Simulation summary

We ran r2SCAN on interstitial N at the Σ3 (112)[1-10] symmetric tilt grain boundary in L12 Al3Sc (0.61 solute atoms per nm²) (remark: not checked against measurements) and found that its segregation energy from the same sort of site in bulk Al3Sc (negative if bound) (most stable site) is -0.98 eV.